Computed values

ferroelectric orthorhombic HfO₂, point defect Hᵢ, net spin 1 μB at charge 0 and 0 μB at charge -1, in a metastable form at charge 0 by HSE06 (remark: one charge is never the lowest (negative U); such values missed their lab check) -> emission FWHM at 0 K for electron capture in charge state 0 0.69 eV, emission FWHM at 0 K for hole capture in charge state -1 0.53 eV